Computed values

Compound, Space group, System, Theory, Remark, Substitution energy [eV]
Mg2NiCu3, R-3m, "Zn substituting for Mg, 1 in 8", r²SCAN, -, 0.4
hexagonal BPt2, P6_3/mmc, "iron atom occupying a platinum lattice site, substitution level 1/16", PET-OMat-S (machine-learned potential), -, 0.4
trigonal Ba3O9TaZr2, P-3m1, "chlorine atom occupying an oxygen lattice site (next to 2 Zr), substitution level 1/18", SevenNet-l3i5 (machine-learned potential), -, 4.2
body-centered cubic vanadium, -, "palladium at a substitutional site, substitution level 1/32", HSE06, -, -1.4
fcc gold, -, "arsenic at a substitutional site, substitution level 1/27", r2SCAN+SOC, -, 0.8
La2BiO2, I4/mmm, "Li substituting for Bi, 1 in 5", PET-MAD-S 1.6 (machine-learned potential), -, 0.5
perovskite O3TiY, -, "phosphorus atom occupying an oxygen lattice site (5-fold site), substitution level 1/24", PBEsol, -, 5.9
triclinic B2S5Sr2, P1, "phosphorus atom occupying a sulfur lattice site (site 5 of 5), substitution level 1/20", MACE-MPA-0 (machine-learned potential), -, 2.4
orthorhombic Ru5Si3, Pbam, "cobalt atom occupying a ruthenium lattice site (next to 7 Ru and 6 Si), substitution level 1/20", AM05, doubtful: it includes the strain energy of another functional's geometry, -0.1
monoclinic barium disilicide, C2/m, "gallium atom occupying a silicon lattice site (site 2 of 2), substitution level 1/16", r²SCAN, -, -0.4
rhombohedral CCrNNb, R3m, "molybdenum atom occupying a niobium lattice site, substitution level 1/7", r2SCAN+rVV10, doubtful, 1.6
pyrochlore O7V2Y2, -, "tantalum atom occupying a vanadium lattice site, substitution level 1/8", MS0, doubtful: it includes the strain energy of another functional's geometry, -1.3
tetragonal Ga2MnZn, P4/mmm, "mercury atom occupying a zinc lattice site, substitution level 1/8", PBEsol, -, 0.9
rhombohedral Ge4SeSn3Te6, R3m, "arsenic atom occupying a selenium lattice site, substitution level 1/4", PBEsol, -, 0.7
Hf3Zn3N, Fd-3m, "Ag substituting for Zn (6-fold site), 1 in 12", r2SCAN+D3(BJ), doubtful: it includes the strain energy of another functional's geometry, 0.5
orthorhombic AuKSe, Cmcm, "zinc atom occupying a gold lattice site, substitution level 1/8", PET-OMat-S (machine-learned potential), -, 0.6